At the PBE+D3(BJ) level, MgZn3Te4 (No. 121) (remark: doubtful: it includes the strain energy of another functional's geometry) shows a heat of formation of -0.48 eV per atom.
At the PBE level, CaMgSi2O6 (calcium magnesium metasilicate) (No. 148) shows a heat of formation of -2.74 eV per atom. When CaMgSi2O6 (diopside, C2/c) is measured, the formation enthalpy is -3200.6 kJ/mol (298 K, assessed for consistency with phase equilibria).
According to PBEsol, GaAl2NSb2 (No. 8) has a heat of formation of -0.22 eV per atom.
At the PBE level, TaV2N3 (No. 187) (remark: doubtful: it includes the strain energy of another functional's geometry) shows a heat of formation of -1.06 eV per atom.